DFT results

With DFT-r2SCAN, we obtain for K2PaSbO6 in P4/mmm an effective hole mass parallel to the ab plane of 4.3 m_0 and an effective mass of holes in the c direction of 1.8 m_0.
Calculations on SrAg2SnSe2S2 in C2 with r2SCAN+rVV10 yield a mh at 6° to the (001) plane normal of 0.28 m_0, a hole effective mass mh* at 6° from [100] of 0.35 m_0 and a hole effective mass along [010] of 1.0 m_0.
With DFT-r2SCAN, we obtain for BaPaPO2 in P4mm an effective hole mass parallel to the ab plane of 0.56 m_0 and an effective mass of holes in the c direction of 2.7 m_0.
Calculations on Rb2Li2ThO4 in C2/m with DFT-r2SCAN yield an effective mass of holes at 11° to the bc-plane normal of 4.1 m_0, a hole effective mass along [010] of 5.2 m_0 and a hole eff. mass (11° from c) of 14 m_0.
Calculations on C7H6CuIN4 in P-1 with r2SCAN+rVV10 yield a hole effective mass mh* at 15° from [100] of 2.7 m_0, a mh* at 16° from [11−1] of 5.6 m_0 and a mh* at 13° from [111] of 16 m_0.
With DFT-r2SCAN, we obtain for Ba3SrSb2O9 in P-1 an effective hole mass along a direction 8 degrees from the crystallographic b axis of 5.4 m_0, an effective mass of holes at 13° to the bc-plane normal of 11 m_0 and a hole eff. mass (12° from c) of 24 m_0.
Calculations on Ti3V2O9 in C2/c with r2SCAN+U yield a hole eff. mass (6° from c) of 7.4 m_0, a hole effective mass along [010] of 10 m_0 and an effective mass of holes at 6° to the bc-plane normal of 33 m_0.
With DFT-r2SCAN, we obtain for Mg5P8 in C2/m a hole effective mass along [010] of 0.40 m_0, an effective mass of holes at 4° to the bc-plane normal of 0.47 m_0 and a hole eff. mass (4° from c) of 2.0 m_0.
With r2SCAN+rVV10, we obtain for (C10H10N2)(C4O4) in P-1 an effective hole mass along a direction 6 degrees from the crystallographic b axis of 7.1 m_0 and a mh* at 13° from [10−1] of 29 m_0.
Calculations on LiNiBO3 in P-1 with r2SCAN+U yield a mh* at 9° from [10−1] of 2.8 m_0, a hole mass 22° off the (010) normal of 3.9 m_0 and a mh* at 12° from [1−11] of 25 m_0.
Calculations on C9H20Cl2N2O5Pt in P-1 with r2SCAN+rVV10 yield an effective mass of holes at 7° to the bc-plane normal of 40 m_0.
With DFT-r2SCAN, we obtain for LaScO2Se in Cmcm a hole mass along the a-axis of 0.54 m_0, an effective mass of holes in the c direction of 0.57 m_0 and a hole effective mass along [010] of 2.7 m_0.